First-principles data

* Bi3 Sc3 Zr2 (No. 193): r²SCAN (remark: metallic, and in good metals electrons carry most of the heat) Pugh's ratio B/G 2.12, speed of sound (longitudinal) 4.09 km s⁻¹, shear wave velocity 2.20 km s⁻¹, mean sound speed 2.46 km s⁻¹, θ_Debye 253 K, glass limit of κ_lat 0.56 W/m-K
* Ba4 Br2 Si3 (No. 14): r2SCAN+rVV10 C44 22.7 GPa, C55 18.2 GPa, C66 14.1 GPa, C15 1.2 GPa, C25 0.5 GPa, C35 -3.2 GPa